DFT (r2SCAN) predicts that Zr₂GaN (P6₃/mmc) has a K_0 of 156 GPa.
DFT (r2SCAN) predicts that Ca₃Mg₉Al₈Si₁₂O₄₈ (C2) has a K_0 of 172 GPa.
DFT (r2SCAN) gives ZrNiSb (F-43m) a K_0 of 133 GPa.
r²SCAN+rVV10 predicts that PaHfTc2 (Fm-3m) has a K_0 of 181 GPa.
Experimentally, AlAs (F-43m) has a bulk modulus of 77 GPa (zincblende). DFT (LDA) gives aluminium arsenide a K_0 of 76 GPa.
DFT (r2SCAN) predicts that TcCo₅Al₂ (I4/mmm) has a K_0 of 196 GPa.
DFT (r2SCAN) gives Pd₃Si (Pnma) a K_0 of 175 GPa.
r²SCAN+rVV10 predicts that Pb₃₁MoSe₃₂ (I4/mmm) has a K_0 of 54 GPa.
DFT (r2SCAN) predicts that HfTa₂GeC₂ (P6₃/mmc) has a K_0 of 232 GPa.
r²SCAN+rVV10 predicts that GaSb₂Te (P4/mmm) has a K_0 of 58 GPa.
r²SCAN+U predicts that TlFe(BO₃)₂ (R3̄) has a K_0 of 166 GPa.
DFT (r2SCAN) gives W₄B₃ (C2/m) a K_0 of 331 GPa.
DFT (r2SCAN) predicts that Mg15Zn (P-6m2) has a K_0 of 41 GPa.
DFT (r2SCAN) gives LaGaAl₃ (I4mm) a K_0 of 76 GPa.
In the lab, Y2O3 (Ia-3) shows a bulk modulus of 145 GPa. DFT (r2SCAN) predicts that A-type yttrium sesquioxide has a K_0 of 151 GPa.
r²SCAN+U predicts that Bi₂FeGaO₆ (R3) has a K_0 of 113 GPa.
DFT (r2SCAN) gives LaPdSb (P6₃/mmc) a K_0 of 85 GPa.
r²SCAN+rVV10 predicts that Sn₅Te₆ (C2/m) has a K_0 of 39 GPa.
r²SCAN+rVV10 predicts that Li₂BaAu₃ (P6/mmm) has a K_0 of 54 GPa.
r²SCAN+rVV10 predicts that CsCl-type TiBe has a K_0 of 132 GPa.
r²SCAN+rVV10 gives kesterite Cu₂BeSnSe₄ a K_0 of 71 GPa.
DFT (r2SCAN) predicts that Mn₇Fe₃ (P2₁) has a K_0 of 81 GPa.
DFT (r2SCAN) gives Mo₃Mn₃C (Fd3̄m) a K_0 of 182 GPa.
DFT (PBEsol) gives Hf₆Os₇Al₁₆ (Fm3̄m) a K_0 of 173 GPa.
r²SCAN+rVV10 predicts that Cu₂In₂Te₃S (C2) has a K_0 of 57 GPa.
r²SCAN+rVV10 gives AgZn2AlTe4 (I-42m) a K_0 of 51 GPa.
DFT (r2SCAN) predicts that Pd₂Pt₅Zn (I4/mmm) has a K_0 of 231 GPa.
r²SCAN+rVV10 gives Heusler Ni₂ZrIn (Fm3̄m) a K_0 of 159 GPa.
r²SCAN+rVV10 predicts that SrAg₅ (P6/mmm) has a K_0 of 76 GPa.
r²SCAN+rVV10 predicts that ScSeS (P1̄) has a K_0 of 60 GPa.
DFT (r2SCAN) predicts that SrLa₄Pt₄ (Pnma) has a K_0 of 71 GPa.
r²SCAN+rVV10 predicts that MgCd₂S₃ (Cmc2₁) has a K_0 of 62 GPa.